1. amorphous Ga-Zn mixed oxide with a molar Ga-to-Zn ratio of 5:1, O atom (bonded to 3 Ga; 2.50 Å from the defect) at an O vacancy with one H 2.0 Å away (charge -1; as H on metal; the missing O was bonded to 3 Ga; the metals nearest to the vacant site are Ga at 1.2 Å, Ga at 1.5 Å, Ga at 2.9 Å, Ga at 3.3 Å and Ga at 3.5 Å): HSE06 on r2SCAN geometries (remark: such values missed their lab check; a learned potential made the glass; metals trap two of the electrons; includes a lasting rearrangement of the glass; the sign means little, as η is near 1) ¹⁷O quadrupolar coupling constant C_Q -5.15 MHz